First-principles data

r²SCAN+D3(BJ) run on 2H-MoSe2, Sb_Mo, 1 of 8 replaced finished: a-axis lattice constant = 3.391 Å, c lattice constant = 12.84 Å, mean distance between the dopant and its 6 nearest neighbours = 2.667 Å, lattice volume change on a per-atom basis = 4.128 %